Formula & Space group & Functional & Theoretical density [g/cm^3] & Signed distance to the hull of all other phases (positive above) [meV atom⁻¹] & Cohesive energy [eV atom⁻¹] & DOS(E$_F$) [per eV per atom] \\
\hline
Sc3SnC & Pm-3m & DFT (r2SCAN) & 4.77 & -123 & 5.47 & 0.51 \\